DFT results

compound	space group	system	functional	remark	result
sodium tin bromide (NaSnBr3)	Cmc21, No. 36	ε_biax = +1.5% in the (010) plane	HSE06	-	computed smallest valence-to-conduction band gap at the same k-point 3.170 eV
PbNb$_{2}$O$_{6}$	C2/m	-	AM05	-	electron effective mass 0.92 m_e
Sr$_{2}$Mg$_{2}$SiGe	Pmc2$_{1}$	-	HSE06	-	ΔE$_{f}$ -0.51 eV atom⁻¹
ordered Mg$_{0.25}$Cd$_{0.75}$O	P$\bar{4}$3m	under uniaxial strain of -1.5% in the [110] direction	MACE-MPA-0+D3(BJ) (machine-learned potential)	without LO-TO splitting	ω$_{max}$(Γ) 499 cm⁻¹
Cs$_{2}$ZnI$_{3}$Cl	Immm	-	r2SCAN	-	lowest optical phonon frequency at Γ (imaginary shown as negative) -122.2 cm⁻¹; mean electronic dielectric constant ε$_{∞}$ 3.507; static refractive index n(0) averaged over directions 1.873
Rb$_{3}$LuBr$_{4}$Cl$_{2}$	P$\bar{1}$	-	r2SCAN	-	ΔE$_{f}$ -2.26 eV atom⁻¹
CaSiTeO$_{6}$	P312	-	optPBE-vdW	-	electron effective mass 0.55 m_e
ZnBiI	Cmcm	under uniaxial strain of +1.6% in the [001] direction	rVV10	without LO-TO splitting	ω$_{max}$(Γ) 176 cm⁻¹
Hf3ZrO8	P-43m	-	mTASK	doubtful	direction-averaged hole mass m$_{h}$ (harmonic mean) 1.050 m_e
Cs$_{2}$MgI$_{2}$Cl$_{2}$	I4/mmm	-2.25% [100] uniaxial strain, lateral dimensions fixed	r2SCAN+D3(BJ)-ATM	without LO-TO splitting	ω$_{max}$(Γ) 209 cm⁻¹
TaNb3N4	Cm	-	PET-OMAD-S (machine-learned potential)	-	cell volume per atom 10.7 Å3/atom
V$_{2}$MoS$_{5}$Te	P3m1	-	SOGGA	-	D(E) averaged from about 0.2 eV below to about 0.2 eV above E$_{F}$ 0.466 states/eV per atom; DOS spin polarization near E$_{F}$ -38.45 %; largest local spin magnetic moment μ$_{spin}$ 0.690 μ_B
Ca$_{2}$CoO$_{3}$	P$\bar{3}$m1	using the Ca$_{2}$MnO$_{3}$ cell parameters	r2SCAN	doubtful: the run may have ended in a false, metastable or unconverged electronic or spin state	D(E) averaged from about 0.2 eV below to about 0.2 eV above E$_{F}$ 0.868 states/eV per atom; DOS spin polarization near E$_{F}$ -100 %
Cd2HgZnS4	P3m1	-	r2SCAN	-	electron effective mass 0.13 m_e
Ca$_{2}$PdAu	Immm	-	OFR2	-	D(E) averaged from about 0.4 eV below to about 0.4 eV above E$_{F}$ 0.442 states/eV per atom
Pd$_{2}$InHf	Cmmm	-	r2SCAN+SOC	-	D(E) averaged from about 0.4 eV below to about 0.4 eV above E$_{F}$ 0.453 states/eV per atom
ordered Ti$_{2}$Si$_{0.5}$Sn$_{0.5}$	C2/m	-	HSE06	-	ΔE$_{f}$ -0.41 eV atom⁻¹
Rb2InGaS4	P2/m	-	PBEsol	-	static dielectric constant 16.4
ordered Sc$_{0.5}$Al$_{0.5}$N	P4/mmm	+0.8% biaxial strain parallel to (001)	PBEsol	-	cell volume per atom 10.0 Å3/atom
BaZnBiF	P4/nmm	-	PBEsol+D3	without LO-TO splitting	ω$_{max}$(Γ) 244 cm⁻¹
Co$_{2}$AlGe$_{2}$	P$\bar{3}$m1	-	LDA	without LO-TO splitting	ω$_{max}$(Γ) 365 cm⁻¹
Zn$_{7}$S$_{2}$Te$_{5}$	R3m	-	r2SCAN	-	direction-averaged hole mass m$_{h}$ (harmonic mean) 0.294 m_e
Sr$_{2}$Pb$_{3}$GeSb$_{3}$As	Cm	-	B3LYP	doubtful: it includes the strain energy of another functional's geometry	enthalpy of mixing ΔH$_{mix}$ from the Cm end members Sr$_{2}$Ge$_{4}$Sb$_{3}$As and Sr$_{2}$Pb$_{4}$Sb$_{3}$As -0.496 meV/atom
MnAl	Pm$\bar{3}$m	-	HISS	-	computed E$_{gap}$ 0.00 eV